Simulation summary

Calculations on Y4ZrN5 (I4/m) with r²SCAN yield a main component Vzz of the EFG tensor at Y of 3.34 ×10²¹ V/m², an asymmetry parameter η of the Y EFG tensor of 0.17, a main component Vzz of the EFG tensor at Zr of 7.79 ×10²¹ V/m², an asymmetry parameter η of the Zr EFG tensor of 0.00, a magnitude of e²qQ/h at the Zr site of 33.2 MHz and a highest-frequency Zr NQR line of 9.95 MHz.

With r²SCAN, we obtain for GdOCl (P4/nmm) a main component Vzz of the EFG tensor at Gd of 11.1 ×10²¹ V/m², an asymmetry parameter η of the Gd EFG tensor of 0.00, a magnitude of e²qQ/h at the Gd site of 340 MHz, a highest-frequency Gd NQR line of 170 MHz, a main component Vzz of the EFG tensor at O of 0.23 ×10²¹ V/m² and an asymmetry parameter η of the O EFG tensor of 0.00.

With r²SCAN, we obtain for CoGa3 (Cmcm) a main component Vzz of the EFG tensor at Co of 5.71 ×10²¹ V/m², an asymmetry parameter η of the Co EFG tensor of 0.07, a magnitude of e²qQ/h at the Co site of 58.0 MHz and a highest-frequency Co NQR line of 12.4 MHz.

Calculations on Ra3In2MoO9 (P-3m1) with r²SCAN yield a main component Vzz of the EFG tensor at In of 2.49 ×10²¹ V/m², an asymmetry parameter η of the In EFG tensor of 0.00, a magnitude of e²qQ/h at the In site of 46.5 MHz, a highest-frequency In NQR line of 7.74 MHz, a main component Vzz of the EFG tensor at Mo of 2.03 ×10²¹ V/m² and an asymmetry parameter η of the Mo EFG tensor of 0.00.